How well do first-principles methods describe Zn2TiO4 (Fd-3m)?

### Band gap
| source | value | notes |
|---|---|---|
| DFT-PBEsol | 3.31 eV | calculated |
| PBEsol+DMFT | 4.19 eV | calculated |
| r2SCAN+rVV10 | 3.82 eV | calculated |
| RS-DDH | 5.58 eV | calculated |
| DFT-r2SCAN | 3.81 eV | calculated |
| DFT (LDA) | 3.33 eV | calculated |
| vdW-DF3-opt2 | 3.32 eV | calculated |
| DFT-HSE06 | 5.15 eV | calculated |
| measured | 3.56 eV | optical gap, cubic inverse spinel, direct Tauc plot, phase assigned within multiphase powder, diffuse reflectance Tauc plot |
| measured | 3.44 eV | optical gap, cubic inverse spinel, direct Tauc plot, phase assigned within multiphase powder, diffuse reflectance Tauc plot |